First-principles data

Crystal; Space group; System; Functional; Remark; Effective mass of electrons [mₑ]
Ge4SSeTe2; Pm; strained +2.25% in shear between [100] and [010]; DFT-LDA; doubtful: the gap is so narrow that the bands may be inverted; 0.31
ScCu2InO4; P-3m1; -1% biaxial strain in the (0001) plane; DFT (PBE); -; 0.49